DFT results

PBEsol ΔSCF on r2SCAN+rVV10 geometries predicts that a surface O atom (bonded to H and Ge, and to In of the adsorbate; 0.1 Å below the adsorbate-free surface's top heavy atom) beside the adsorbed product of the step O-H* + InMe3 → O-InMe2* + CH4 on Ge(100)-(2×1) with one OH and one H coadsorbed on each dimer in a non-alternating arrangement along the row (areal coverage of 0.78 per square nanometer) (remark: its lab check passed, but had no case like this; the product may have lower forms) has a core-level O 1s binding energy (from the vacuum level of the adsorbate-free surface, calibrated to one measured line) of 536.78 eV.